Simulation summary

## ZrGeO4 (space group I41/a), W substituting for Zr, 1 in 4
PBEsol+SOC results
remark: doubtful: the moment doesn't fit the electron count, so bands are partly filled on this k-mesh
total spin moment per cell: 1.884 μB
largest atomic spin magnetic moment: 1.380 μB
maximum absolute local orbital moment: 0.212 μB

## Nb8Pt (space group I4/mmm)
DFT (PBEsol) results
remark: without LO-TO splitting
maximum zone-center phonon frequency (no LO-TO splitting): 239 1/cm

## Ti$_{2}$N$_{2}$S (space group Cmc2$_{1}$)
DFT (PBEsol) results
electron effective mass m*: 0.97 mₑ

## Ti$_{4}$N$_{3}$ (space group Cmmm), neutral native Ti interstitial, 28 atoms/cell
DFT (r2SCAN) results
displacement d$_{max}$ of the most displaced host atom: 0.513 angstrom

## V$_{3}$S$_{4}$ (space group P6$_{3}$/m), Br replacing S (4-fold site), 12.5% Br substitution
PBEsol+DMFT results
maximum dynamically screened moment of a d shell in the paramagnetic state: 0.441 μB
largest equal-time local magnetic moment of any d shell: 1.886 μB

## La5GaAl2 (space group I4/mcm), neutral Al vacancy, 32-atom cell
DFT (r2SCAN) results
D(E) averaged from about 0.4 eV below to about 0.4 eV above E$_{F}$: 1.025 states/eV per atom

## InSn$_{2}$Sb (space group I$\bar{4}$2d), (110) face, slab thickness = 7.0 Å
DFT (LDA) results
remark: doubtful: it includes the strain energy of another functional's geometry
surface energy: 0.56 J/m²

## Ge$_{3}$N$_{4}$ (space group I4$_{1}$/amd)
vdW-DF2 results
calculated largest energy gap near the Fermi level: 0.893 eV
calculated electronic gap between occupied and empty levels: 0.893 eV

## Ti$_{4}$InGeN$_{2}$ (space group P$\bar{6}$m2)
DFT (LDA) results
remark: doubtful: it includes the strain energy of another functional's geometry
ΔE$_{f}$: -1.45 eV per atom

## Ba4Mg5La (space group P4/mmm), neutral Ba-on-La antisite, 40-atom cell, from the pure elements
DFT (PBEsol) results
formation energy E$_{f}$: 0.14 eV

## ScO (space group R$\bar{3}$m), (11$\bar{2}$0) face, slab thickness = 13.1 Å
TASK results
WF: 2.14 eV

## Co$_{3}$Ni$_{3}$Cu (space group P6$_{3}$/m), (0001) face, slab thickness = 10.0 Å
r²SCAN+rVV10 results
WF: 5.01 eV

## BaO$_{3}$ (space group Aea2)
DFT (r2SCAN) results
hole conductivity effective mass (directional harmonic mean): 2.426 mₑ

## Sc$_{3}$Sb$_{2}$S (space group P$\bar{3}$m1), (11$\bar{2}$0) face, slab thickness = 3.9 Å
DFT (PBEsol) results
D(E) averaged from about 0.2 eV below to about 0.2 eV above E$_{F}$: 0.516 states/eV per atom

## TlCdAsBr$_{6}$ (space group P312), (11$\bar{2}$0) face, slab thickness = 3.5 Å
HISS+SOC results
valence band maximum below the vacuum level: 7.20 eV

## Ga5NPAs3 (space group Cm)
DFT (r2SCAN) results
ΔE$_{f}$: -0.38 eV per atom

## MgHg$_{2}$S$_{3}$ (space group Cmc2$_{1}$), (100) face, slab thickness = 12.3 Å
HSE12 results
valence band maximum below the vacuum level: 6.82 eV

## Y$_{5}$Bi$_{4}$Te (space group I4/m), (110) face, slab thickness = 13.9 Å
hybrid DFT (HSE06) results
D(E) averaged from about 0.2 eV below to about 0.2 eV above E$_{F}$: 0.220 states/eV per atom

## Pd$_{7}$Cu$_{2}$ (space group C2/m)
AM05 results
D(E) averaged from about 0.4 eV below to about 0.4 eV above E$_{F}$: 1.264 states/eV per atom

## Rh$_{3}$NiAl$_{4}$ (space group P4/mmm)
r²SCAN+rVV10 results
D(E) averaged from about 0.4 eV below to about 0.4 eV above E$_{F}$: 0.342 states/eV per atom

## Ti$_{2}$CuAl (space group P2$_{1}$/m), (001) face, slab thickness = 22.5 Å
DFT (r2SCAN) results
WF: 4.12 eV

## Ga2Al2As3Sb (space group Cmm2), neutral As vacancy (site 1 of 2), 32-atom cell, from the pure elements
DFT (PBEsol) results
formation energy E$_{f}$: 2.94 eV

## Mo$_{2}$CoB$_{2}$, thin film exposing the (100) face, thickness ≈ 11 Å, Fe substituted for the outermost Co
DFT (PBEsol) results
net magnetic moment μ: 0.13 μB per atom

## Cu$_{4}$Al$_{3}$ (space group R$\bar{3}$), neutral Cu-on-Al antisite, 28-atom supercell, Al-rich conditions
rev-vdW-DF2 results
remark: doubtful: it includes the strain energy of another functional's geometry
formation energy E$_{f}$: 0.09 eV

## Na$_{2}$CuAs (space group Cmcm), neutral vacancy on the Cu sublattice, 32 atoms/cell
SCAN+rVV10 results
remark: doubtful: the moment doesn't fit the electron count, so bands are partly filled on this k-mesh
total spin moment per cell: 0.605 μB
largest atomic spin magnetic moment: 0.110 μB

## ZnSbI (space group Cmcm), atomically thin sheet, 1L
DFT (LDA) results
EA: 4.39 eV

## Cs$_{2}$Se, thin film exposing the (010) face, thickness ≈ 10 Å, K substituted for the outermost Cs
HSEsol results
calculated minimum direct band gap: 2.738 eV

## Ba$_{2}$Mg$_{2}$AsPO (space group Cmcm)
M06-SX results
calculated bandgap energy: 1.00 eV

## MgCdHgTe$_{3}$ (space group Cm)
DFT (PBEsol) results
calculated minimum direct band gap: 0.673 eV

## ScNb$_{2}$B$_{6}$ (space group P6/mmm), (10$\bar{1}$0) face, slab thickness = 9.3 Å
DFT (LDA) results
remark: doubtful: it includes the strain energy of another functional's geometry
surface energy: 4.24 J/m²

## Y$_{3}$CuGa$_{2}$Al$_{3}$ (space group P$\bar{6}$2m), (10$\bar{1}$0) face, slab thickness = 6.0 Å
hybrid DFT (HSE06) results
WF: 3.38 eV

## Ba$_{2}$ZnAl$_{2}$ (space group C2/m), Hg replacing Zn, on 1 of 7 sublattice sites
DFT (PBEsol) results
substitutional energy: -0.48 eV